harmonic transition-state theory on RPBE//rev-vdW-DF2 run on CH₃CH₂I* → CH₂CH₂I* + H* on Mo(110) already carrying 1.7 × 10¹⁴ C₆H₆/cm², A = 1.75 nm² (remark: the saddle is mainly another motion than the bond's breaking; may be too fast, as any rise to the separated fragments isn't counted; a reactant or product has no intact minimum; further bonds break past the saddle) finished: log10 of the forward rate constant in s⁻¹ at 200 °C = 11.6, log10 of the forward rate constant in s⁻¹ at 300 °C = 11.8, log10 of the forward rate constant in s⁻¹ at 400 °C = 11.9
harmonic transition-state theory on RPBE//rev-vdW-DF2 run on the reaction CH3N(CH3)CH2CH2NCH3* → CH3N(CH3)CH2CH2NCH2* + H* on Al-terminated Ni2Al3(10-11) (remark: the barrier may be too low, as DFT didn't follow the whole path) finished: log10 of the forward rate constant in s⁻¹ at 200 °C = 3.0, log10 of the forward rate constant in s⁻¹ at 300 °C = 4.8, log10 of the forward rate constant in s⁻¹ at 400 °C = 6.0, log₁₀(k_−1/s⁻¹), reverse step, per site with θ = 1 for each reacting adsorbate, T = 300 °C = 2.5
harmonic transition-state theory on optB88-vdW//rev-vdW-DF2 run on reaction Hf(N(CH3)2)2(NH2)(Cp)* → Hf(N(CH3)2)2Cp(NH)* + H* on Hf/N-terminated HfN(100) (remark: the same calculation in rev-vdW-DF2 missed its lab check on barriers; the barrier may be too low, as DFT didn't follow the whole path) finished: log10 of the forward rate constant in s⁻¹ at 200 °C = 5.3, log10 of the forward rate constant in s⁻¹ at 300 °C = 6.7, log10 of the forward rate constant in s⁻¹ at 400 °C = 7.7, log₁₀(k_−1/s⁻¹), reverse step, per site with θ = 1 for each reacting adsorbate, T = 300 °C = -1.1
harmonic transition-state theory on optB88-vdW//rev-vdW-DF2 run on elementary step cyclo[CCH₂CHCHCHCHCH₂CH]* → cyclo[CCCH₂CHCHCHCHCH₂]* + H* on the Al/Cu-terminated θ-CuAl₂(101) surface (remark: the same calculation in rev-vdW-DF2 missed its lab check on barriers; the surface itself rearranges) finished: log10 of the forward rate constant in s⁻¹ at 200 °C = 1.3, log10 of the forward rate constant in s⁻¹ at 300 °C = 3.7, log10 of the forward rate constant in s⁻¹ at 400 °C = 5.4
harmonic transition-state theory on RPBE//rev-vdW-DF2 run on the reaction Ni(iPr-amd)2* → Ni(CH3CH(CH2)NC(CH3)NCH(CH3)CH3)(iPr-amd)* + H* on Al/Ni-terminated NiAl(110) precovered with 4.9 C2H5 per nm², 1.64 nm² cell, iPr-amd: N,N'-diisopropylacetamidinate (remark: the barrier may be too high, as the path starts above the reactants' lowest state; may be too fast, as any rise to the separated fragments isn't counted; the reactant is unbound in this method, so this means little) finished: log10 of the forward rate constant in s⁻¹ at 200 °C = -23.1, log10 of the forward rate constant in s⁻¹ at 300 °C = -17.0, log10 of the forward rate constant in s⁻¹ at 400 °C = -12.7
harmonic transition-state theory on optB88-vdW//rev-vdW-DF2 run on reaction Mo((CH3)3CN)2(N(CH3)2)2* + H* → Mo((CH3)3CN)2(N(CH3)2)* + HN(CH3)2* on Si-terminated tetragonal MoSi2(112) precovered with 4.8 H per nm², A = 1.65 nm² (remark: the same calculation in rev-vdW-DF2 missed its lab check on clean surfaces' barriers; the surface itself rearranges; may be too fast, as any rise to the separated fragments isn't counted) finished: log10 of the forward rate constant in s⁻¹ at 200 °C, per site at unit coverages = 3.5, log10 of the forward rate constant in s⁻¹ at 300 °C, per site at unit coverages = 5.4, log10 of the forward rate constant in s⁻¹ at 400 °C, per site at unit coverages = 6.7
harmonic transition-state theory on optB88-vdW//rev-vdW-DF2 run on reaction Al(CH3)* → Al* + CH3* on Al/Rh-terminated RhAl(110) precovered with 15.8 Al per nm², A = 1.01 nm² (remark: the same calculation in rev-vdW-DF2 missed its lab check on clean surfaces' barriers; the surface itself rearranges) finished: log10 of the forward rate constant in s⁻¹ at 200 °C = 2.8, log10 of the forward rate constant in s⁻¹ at 300 °C = 4.4, log10 of the forward rate constant in s⁻¹ at 400 °C = 5.5, log₁₀(k_−1/s⁻¹), reverse step, per site with θ = 1 for each reacting adsorbate, T = 300 °C = 6.2
harmonic transition-state theory on RPBE//rev-vdW-DF2 run on reaction Rh(Me-amd)(CO)2* → Rh(CO)2* + Me-amd* on Rh(111) precovered with 7.6 CO per nm², 1.57 nm² cell, Me-amd: N,N'-dimethylacetamidinate (remark: may be too fast, as any rise to the separated fragments isn't counted; the reactant is unbound in this method, so this means little) finished: log10 of the forward rate constant in s⁻¹ at 200 °C = 13.0, log10 of the forward rate constant in s⁻¹ at 300 °C = 13.1, log10 of the forward rate constant in s⁻¹ at 400 °C = 13.1
harmonic transition-state theory on rev-vdW-DF2 run on NH₃* → NH₂* + H* on Ru(101̄5) already carrying 8.9 × 10¹⁴ NH/cm², A = 1.35 nm² (remark: this method missed its lab check on clean surfaces' barriers) finished: log10 of the forward rate constant in s⁻¹ at 200 °C = 2.5, log10 of the forward rate constant in s⁻¹ at 300 °C = 4.5, log10 of the forward rate constant in s⁻¹ at 400 °C = 5.9, log₁₀(k_−1/s⁻¹), reverse step, per site with θ = 1 for each reacting adsorbate, T = 300 °C = 0.4, log10 of the reactive sticking probability at 300 °C, assuming no blocking by the layer = -5.0
harmonic transition-state theory on r2SCAN+rVV10//rev-vdW-DF2 run on the reaction SiF2CH3* → CH3* + SiF2* on Ni/Si-terminated NiSi(010) (axes b < a < c) (remark: the same calculation in rev-vdW-DF2 missed its lab check on barriers) finished: log10 of the forward rate constant in s⁻¹ at 200 °C = 3.1, log10 of the forward rate constant in s⁻¹ at 300 °C = 4.7, log10 of the forward rate constant in s⁻¹ at 400 °C = 5.8, log₁₀(k_−1/s⁻¹), reverse step, per site with θ = 1 for each reacting adsorbate, T = 300 °C = 0.7
harmonic transition-state theory on RPBE//rev-vdW-DF2 run on the reaction IrCl(CO)3* → IrCl(CO)2* + CO* on Ir(111) precovered with 15.5 Zn per nm², 1.03 nm² cell (remark: it may split as it lands; the barrier may be too high, as the path starts above the reactants' lowest state; the path may rise further; only an estimate, as no saddle converged; may be too fast, as any rise to the separated fragments isn't counted; further bonds break past the saddle) finished: log10 of the forward rate constant in s⁻¹ at 200 °C = 4.3, log10 of the forward rate constant in s⁻¹ at 300 °C = 5.8, log10 of the forward rate constant in s⁻¹ at 400 °C = 6.8
harmonic transition-state theory on optB88-vdW//rev-vdW-DF2 run on the reaction ZrF* → Zr* + F* on Al-terminated D023-ZrAl3(110) (remark: the same calculation in rev-vdW-DF2 missed its lab check on barriers) finished: log10 of the forward rate constant in s⁻¹ at 200 °C = -2.5, log10 of the forward rate constant in s⁻¹ at 300 °C = 0.0, log10 of the forward rate constant in s⁻¹ at 400 °C = 1.8, log₁₀(k_−1/s⁻¹), reverse step, per site with θ = 1 for each reacting adsorbate, T = 300 °C = 7.0
harmonic transition-state theory on r2SCAN+rVV10//rev-vdW-DF2 run on IrH(PF₃)₄* → Ir(PF₃)₄* + H* on Al/Ir-terminated IrAl(110) (remark: the same calculation in rev-vdW-DF2 missed its lab check on barriers; the barrier may be far too high, as the top wasn't joined to the reactant; no saddle, as the path falls straight to the products; further bonds break past the saddle) finished: log10 of the forward rate constant in s⁻¹ at 200 °C = 7.2, log10 of the forward rate constant in s⁻¹ at 300 °C = 8.2, log10 of the forward rate constant in s⁻¹ at 400 °C = 8.9, log₁₀(k_−1/s⁻¹), reverse step, per site with θ = 1 for each reacting adsorbate, T = 300 °C = -5.0, log10 γ at 300 °C, γ = reaction probability per gas-surface collision = -3.8
harmonic transition-state theory on optB88-vdW//rev-vdW-DF2 run on the reaction Al(CH3CH(CH2)CH3)2I* → Al(CH3CH(CH2)CH3)2* + I* on Al/Cu-terminated η2-CuAl(001) (axes b < c < a) (remark: the same calculation in rev-vdW-DF2 missed its lab check on barriers) finished: log10 of the forward rate constant in s⁻¹ at 200 °C = 11.8, log10 of the forward rate constant in s⁻¹ at 300 °C = 12.0, log10 of the forward rate constant in s⁻¹ at 400 °C = 12.1, log₁₀(k_−1/s⁻¹), reverse step, per site with θ = 1 for each reacting adsorbate, T = 300 °C = 11.4, log10 γ at 300 °C, γ = reaction probability per gas-surface collision = 0.0
harmonic transition-state theory on RPBE//rev-vdW-DF2 run on reaction Ti(CH3CH(CH3)O)4* → Ti(CH3CH(CH3)O)3(CH3C(CH3)O)* + H* on Si/Ti-terminated Ti5Si3(0001) (remark: the program warned about an electronic state) finished: log10 of the forward rate constant in s⁻¹ at 200 °C = 3.2, log10 of the forward rate constant in s⁻¹ at 300 °C = 4.8, log10 of the forward rate constant in s⁻¹ at 400 °C = 6.0, log₁₀(k_−1/s⁻¹), reverse step, per site with θ = 1 for each reacting adsorbate, T = 300 °C = 5.4, log10 γ at 300 °C, γ = reaction probability per gas-surface collision = -10.1
harmonic transition-state theory on rev-vdW-DF2 run on the reaction Ru(C2H5)Cl(CO)3* → RuCl(CO)3* + C2H5* on Al/Ru-terminated RuAl(110) (remark: this method missed its lab check on barriers; a ligand is bound by another atom than usual) finished: log10 of the forward rate constant in s⁻¹ at 200 °C = -3.6, log10 of the forward rate constant in s⁻¹ at 300 °C = -0.7, log10 of the forward rate constant in s⁻¹ at 400 °C = 1.4